Formula & Symmetry & Case & Functional & Remark & Initial-state Al 2p binding-energy shift from the perfect crystal (one atom 5.6 Å from the defect's centre) [eV] \\
\hline
α-Al2O3 & R-3c & Si on Al's site next to interstitial H, charge 0 & r²SCAN & such values missed their lab check, which had only other elements & -0.41 \\